Simulation summary

DFT (r2SCAN) run on DyZn2 [Imma] (remark: metallic, and in good metals electrons carry most of the heat) finished: electronic thermal conductivity by Wiedemann Franz at 300 K = 22 W/(m K), bulk over shear modulus = 1.69, longitudinal sound speed = 3.99 km/s, transverse sound speed = 2.29 km/s, mean sound speed = 2.55 km/s, Debye temperature = 282 K, minimum lattice thermal conductivity = 0.66 W/(m K)